HSE06 predicts that Mn on Si's site in diamond cubic Si in Fd-3m (charge 0, spin 3/2, about C3v symmetry, nucleus: Si with 4 Si at 2.34 to 2.36 Å, 5.92 Å from the atom with the most spin, mean of 3 alike) (remark: may be spin-contaminated; the isotropic part lacks core polarization) has a ²⁹Si HFC Axx (principal value of smallest magnitude) of -2.39 MHz, an intermediate-magnitude principal value of the ²⁹Si hyperfine tensor of -2.50 MHz and a largest-magnitude principal component of A(²⁹Si) of -3.55 MHz.